Calculated properties

crystal  space group  functional  result  expt.
tetragonal LuB2C2  No. 127  DFT (r2SCAN)  λ 0.57; proportion of the total e-ph coupling strength λ carried by the three lowest-lying branches 11 %; superconducting critical temperature T_c 4.3 K; T_c^aniso 4.3 K; McMillan superconducting critical temperature 5.1 K; Allen–Dynes T_c 5.3 K  LuB2C2 (phase not stated): superconducting temperature = 2.4 K
hexagonal MoN  No. 194  DFT (r2SCAN)  λ 0.76; proportion of the total e-ph coupling strength λ carried by the three lowest-lying branches 43 %; superconducting critical temperature T_c 8.9 K; T_c^aniso 9.6 K; McMillan superconducting critical temperature 9.9 K; Allen–Dynes T_c 10 K  MoN (B1, Fm-3m): superconducting temperature = 12 K
hexagonal InTi4N2S  No. 187  DFT (r2SCAN)  λ 0.42; proportion of the total e-ph coupling strength λ carried by the three lowest-lying branches 10 %; superconducting critical temperature T_c 0.83 K; T_c^aniso 0.88 K; McMillan superconducting critical temperature 0.96 K; Allen–Dynes T_c 0.97 K  -
MoCoB  Pnma  DFT (r2SCAN)  λ 0.12; proportion of the total e-ph coupling strength λ carried by the three lowest-lying branches 9 %; superconducting critical temperature T_c 0.00 K; T_c^aniso 0.00 K; renormalized Sommerfeld coefficient γ_0(1 + λ_ep) 1.6 mJ/(K² mol of formula units); sum of the spin-up and spin-down DOS at the Fermi energy 0.20 per eV per atom  -
filled beta-Mn-type Mo3Pd2N  -  DFT (r2SCAN)  λ 0.26; proportion of the total e-ph coupling strength λ carried by the three lowest-lying branches 5 %; superconducting critical temperature T_c 0.00 K; T_c^aniso 0.00 K; renormalized Sommerfeld coefficient γ_0(1 + λ_ep) 4.5 mJ/(K² mol of formula units); sum of the spin-up and spin-down DOS at the Fermi energy 0.25 per eV per atom  -
beta-MnNi  -  DFT-PBEsol  spin-resolved e-ph coupling parameter λ (minority spin) 0.43; λ_tr (minority spin) 0.47  -
ZrP2  Pnma  DFT (r2SCAN)  λ 0.18; proportion of the total e-ph coupling strength λ carried by the three lowest-lying branches 14 %; superconducting critical temperature T_c 0.00 K; T_c^aniso 0.00 K; renormalized Sommerfeld coefficient γ_0(1 + λ_ep) 0.97 mJ/(K² mol of formula units); sum of the spin-up and spin-down DOS at the Fermi energy 0.12 per eV per atom  -
orthorhombic BaCd2  No. 74  DFT (r2SCAN)  λ 0.51; proportion of the total e-ph coupling strength λ carried by the three lowest-lying branches 48 %; superconducting critical temperature T_c 0.39 K; T_c^aniso 0.43 K; McMillan superconducting critical temperature 0.48 K; Allen–Dynes T_c 0.49 K  -